Calculated properties

* C₄Ge₂Si₅Ta [P3m1]: r2SCAN softest optical mode frequency at q = 0 (negative if unstable) 29.95 cm^-1
* TiNbSn2As2 [P4mm]: TPSS volume 20 Å^3/atom